{"compound": "C2H12F6N2Si", "space_group": "Pnnm", "method": "r²SCAN+rVV10", "electron m* (∥ c) [mₑ]": 0.69, "conduction-band effective mass along b [mₑ]": 1.3, "electron effective mass me* along the a direction [mₑ]": 1.9}
{"compound": "Nb3RuPt2", "space_group": "Pmma", "method": "r²SCAN", "unsigned on-site spin magnetic moment (Nb, w/ SOC) [Bohr magnetons]": 0.18}
{"compound": "Cs1 Hg1 Na1 S2", "space_group": "Cmme", "method": "r²SCAN+rVV10", "C11 [GPa]": 31.8, "C12 [GPa]": 8.4, "C13 [GPa]": 14.0, "C22 [GPa]": 37.6, "C23 [GPa]": 15.8, "C33 [GPa]": 34.2}
{"compound": "Pt2 Ru3 Ta2", "space_group": "C2/m", "method": "r²SCAN", "imaginary dielectric function ε2 (interband only) at 3 eV": 25, "imaginary dielectric function ε2 (interband only) at 5 eV": 11}
{"compound": "Sc4 Sn3", "space_group": "I-43d", "method": "r²SCAN", "ħω_p [eV]": 0.70, "root-mean-square Fermi velocity [×10⁵ m/s]": 1.74, "λ × ρ0 [×10⁻¹⁶ Ω m²]": 223}
{"compound": "Br8 Ce3 Na2", "space_group": "P1", "method": "r²SCAN+U", "enthalpy of formation [eV/atom]": -1.94}
{"compound": "As3 P2 Sc6 Te1", "space_group": "C2/m", "method": "r²SCAN", "intensity reflection coefficient at 450 nm [%]": 40, "intensity reflection coefficient at 550 nm [%]": 40, "intensity reflection coefficient at 633 nm [%]": 39, "intensity reflection coefficient at 650 nm [%]": 39}
{"compound": "Ga1 I1 La1", "space_group": "P-3m1", "method": "r²SCAN+rVV10", "enthalpy of formation [eV/atom]": -1.31}
{"compound": "Cu1 Pt1 Sc1 Y1", "space_group": "Amm2", "method": "r²SCAN", "400–700 nm absorption cross section per volume of a sphere in water in the small-particle limit [μm²/μm³]": 24, "700–1350 nm absorption cross section per volume of a sphere in water in the small-particle limit [μm²/μm³]": 5.2}
{"compound": "Pd9Zn2Bi", "space_group": "P4/mmm", "method": "r²SCAN", "400–700 nm absorption cross section per volume of a sphere in water in the small-particle limit [μm²/μm³]": 14, "700–1350 nm absorption cross section per volume of a sphere in water in the small-particle limit [μm²/μm³]": 3.7}
{"compound": "montroydite (HgO)", "lab value": "cohesive energy = 400 kJ/mol (heats of formation), density = 11.14 g/cm³ (298 K), formation enthalpy = -91 kJ/mol (red, orthorhombic)", "method": "r²SCAN+rVV10", "distance to the convex hull [meV/atom]": 0.0, "cohesive energy of the solid [eV/atom]": 2.24, "density ρ [g/cm^3]": 11.23, "formation energy per atom including spin-orbit coupling [eV/atom]": -0.448}
{"compound": "Y3Pt2Ga9", "space_group": "Immm", "method": "r²SCAN", "real part of the relative permittivity at 633 nm": 3.7, "optical dielectric constant (imaginary part, 633 nm)": 25}
{"compound": "Fe1 Pt1 Ru1 Ta1", "space_group": "Pmmm", "method": "r²SCAN", "Pt 5d orbital occupancy per atom": 8.9, "platinum 5d band centre (filled states only, Fermi level at zero) [eV]": -4.24}
{"compound": "Ag1 Ca2 N1 Rh1", "space_group": "P4/mmm", "method": "r²SCAN", "enthalpy of formation [eV/atom]": -0.61}
{"compound": "LaIr2Si", "space_group": "Cmcm", "method": "r²SCAN", "enthalpy of formation [eV/atom]": -1.07}
{"compound": "Cl1 N1 O6", "space_group": "C2/c", "method": "r²SCAN+rVV10", "me* (2° from [101]) [mₑ]": 14}